Crystal  Method  Remark  TS Co···Cl distance (bond cleavage) [Å]  Chlorine-silicon distance in the activated complex (bond being formed) [Å]  abs(ν_imag) at the TS, rigid slab [1/cm]  net adsorbate charge at the transition state from Bader analysis [e]  Zero-point energy correction to the forward activation energy [eV]
reaction CoCl2* + Si* → CoCl* + SiCl* on Co/Si-terminated CoSi(100)  rev-vdW-DF2  the saddle is only one stage's, and another may be higher; the barrier may be too low, as DFT didn't follow the whole path; DFT didn't follow the whole path  3.08  2.11  56  -0.54  0.00